In migration by the vacancy mechanism in HfN (Fm-3m) (on Hf's site, paired with a vacancy of Hf) was studied in optB86b-vdW on r2SCAN geometries (remark: not checked against measurements), where its solute-vacancy binding energy (positive if they attract) equals 0.15 eV.

TaH<sub>3</sub>* → TaH<sub>2</sub>* + H* on the N-terminated ε-TaN(10-11) surface was studied in harmonic transition-state theory on RPBE//rev-vdW-DF2, where its log10 of the forward rate constant in s⁻¹ (200 °C) equals 5.9, its log10 of the forward rate constant in s⁻¹ (300 °C) equals 7.1, its log10 of the forward rate constant in s⁻¹ (400 °C) equals 7.9 and its log10 of the backward rate constant in s⁻¹ (300 °C, per site at unit coverages) equals 6.4.